Calculated properties

With r2SCAN, we obtain for monoclinic TiIrIn (C2/m) a states at the Fermi level of 0.58 per eV per atom.